Computed values

According to r2SCAN+U+rVV10, rubidium thallium iron bromide (RbTlFe$_2$Br$_8$) in P-1 has an energy above hull of 37 meV/atom, a density of 4.03 g/cm³ and a formation energy with spin-orbit coupling of -0.910 eV/atom.

According to r2SCAN+U, elpasolite-type K$_2$LiFeF$_6$ has an energy above hull of 0.0 meV/atom and a density of 3.32 g/cm³.